First-principles data

| Formula | Space group | Case | Theory | Work function [eV] |
|---|---|---|---|---|
| rhombohedral Fe6Co(10-10) slab | R-3m, #166 | - | r2SCAN | 4.11 |
| Zr2ZnC | Cmcm | (150) surface | r2SCAN | 3.70 |
| MoNiSi | Pnma | (112) surface, no spin | r2SCAN | 4.83 |
| cubic Co2MnSn(110) slab | F-43m, #216 | - | r2SCAN | 4.48 |
| rhombohedral Ru4Ir5(10-17) slab | R-3m, #166 | - | r2SCAN | 5.22 |
| tetragonal Ta4N5(001) slab | I4/m, #87 | - | r2SCAN | 2.92 |
| trigonal Ti3NbAl2(01-12) slab | P-3m1, #164 | - | PBEsol | 4.04 |
| cubic HfTiRu2(211) slab | Fm-3m, #225 | - | r2SCAN | 3.59 |
| cubic Fe2Pt(210) slab | Fd-3m, #227 | - | r2SCAN | 4.29 |
| orthorhombic MnAlGe(110) slab | Fdd2, #43 | - | r2SCAN | 4.28 |
| rhombohedral Ti5TaOs4(10-11) slab | R-3m, #166 | - | r2SCAN | 4.01 |
| hexagonal Hf2Ta2Al3(10-12) slab | P6/mmm, #191 | - | r2SCAN | 4.09 |